Computed values

Formula	Space group	Functional	Result
orthorhombic InGa₂B₂As₅	Imm2	DFT (LDA)	reciprocal of the direction-averaged inverse hole effective mass 0.110 m0
cubic diplatinum silicide (Pt₂Si)	Fm3̄m	SCAN+rVV10	DOS within ~0.2 eV of EF 0.517 states/eV per atom; average Fermi velocity 5.066 10⁵ m/s